r2SCAN+rVV10 shifted to the HSE06 gap gives AmCl₅ [P1̄, triclinic] a refractive index at long wavelengths of 1.95, an electronic permittivity of 3.81, a refractive index at 589 nm of 2.04, a birefringence at long wavelengths of 0.444, a birefringence at 589 nm of 0.521 and an onset of direct absorption at 1 per μm of 2.81 eV. r2SCAN+U predicts that CoFeO(PO4) [Pnma] has an elastic constant (C44) of 77.3 GPa, an elastic constant (C55) of 54.2 GPa and an elastic constant (C66) of 55.1 GPa. r2SCAN predicts that Zr₅CuGe₃ [P6₃/mcm, hexagonal] has a quadrupole coupling size (Ge) of 23.7 MHz and a highest NQR line (Ge) of 3.78 MHz. r2SCAN gives CsCuCdO₂ [P2/c, monoclinic] an electrons per atom (filled shells, Cs 5p) of 5.9, a band centre from the valence band top (filled shells, Cs 5p) of -8.37 eV, an electrons per atom (filled shells, Cu 3d) of 9.5, a band centre from the valence band top (filled shells, Cu 3d) of -1.64 eV, an electrons per atom (filled shells, Cd 4d) of 9.9 and a band centre from the valence band top (filled shells, Cd 4d) of -7.69 eV. r2SCAN gives W2As3 [C2/m] a colour CIELAB (L*) of 72, a colour CIELAB (a*) of 0.00, a colour CIELAB (b*) of 0.00 and a colour CIELAB (C*) of 0.00. r2SCAN predicts that LaMgGaGe2 [P3m1] has a wavelength (dip in reflectance) of 540 nm and a reflectance (dip in reflectance) of 47 %. r2SCAN predicts that BaRuZn₂In [P4/mmm, tetragonal] has a permittivity at 633 nm (ε1) of 7.3 and a permittivity at 633 nm (ε2) of 11. r2SCAN predicts that SrCu3Sn2 [C2/m] has a states at the Fermi level per eV per atom of its element (Sr 4d) of 0.43, a states at the Fermi level per eV per atom of its element (Cu 3d) of 0.11, a states at the Fermi level per eV per atom of its element (Sn 5s) of 0.028 and a states at the Fermi level per eV per atom of its element (Sn 5p) of 0.53. r2SCAN shifted to the HSE06 gap + spin-orbit coupling predicts that Bi(SH)S [Pnma, orthorhombic] has a computed onset above band gap of 0.40 eV, an onset of direct absorption at 10 per μm of 2.40 eV, a direct absorption at 589 nm of 1.5 per μm and an efficiency of an ideal solar cell 0.5 μm thick by direct absorption of 16.3 %. r2SCAN gives Mg₃Ga₂Cr₁₂Se₂₄ [I4̄m2, tetragonal] an other spins edge below the valence band top of 0.25 eV and an other spins edge above the conduction band bottom of 0.13 eV. r2SCAN gives Sc2FeB6 [Pbam] a states at the Fermi level per eV per atom of its element (Sc 3d) of 0.30, a states at the Fermi level per eV per atom of its element (Fe 3d) of 0.54 and a states at the Fermi level per eV per atom of its element (B 2p) of 0.056. r2SCAN+rVV10 predicts that BaSrCa₂Te₄ [P2/m, monoclinic] has a distance to the next valence band of 0.01 eV.